DFT results

At the GGA-PBEsol level, CoPtNi2Si4 (cobalt platinum nickel silicide) (space group I4mm) (fixed CoPtNi2Al4 cell) shows a near-Fermi-level density of states (DOS, window half-width ≈ 0.2 eV) of 0.429 states/eV per atom.